Simulation summary

Compound  Case  Method  Remark  Base-10 logarithm of the desorption rate constant in s⁻¹ at 200 °C  Base-10 logarithm of the desorption rate constant in s⁻¹ at 300 °C  Base-10 logarithm of the desorption rate constant in s⁻¹ at 400 °C
surface-bound AlH2(acac) on Ru(0001)  acac: acetylacetonate  detailed balance with unit sticking on rev-vdW-DF2  this method missed its lab check on binding energies  -18.0  -11.7  -7.3
AlI on Mo(110)  -  detailed balance with unit sticking on RPBE//rev-vdW-DF2  the same calculation in rev-vdW-DF2 missed its lab check on binding energies  -8.6  -4.4  -1.4
H2O on Si-terminated hexagonal MoSi2(10-11)  -  detailed balance with unit sticking on rev-vdW-DF2  this method missed its lab check on binding energies  11.8  12.4  12.8